Computed values

According to GGA-PBE, α-zirconium (space group P63/mmc) (under 1.5 GPa) (remark: without LO-TO splitting) has a highest optical phonon frequency at Γ of 159 1/cm. According to GGA-PBEsol, NiAs-type titanium monosulphide (remark: without LO-TO splitting) has a highest optical phonon frequency at Γ of 361 1/cm.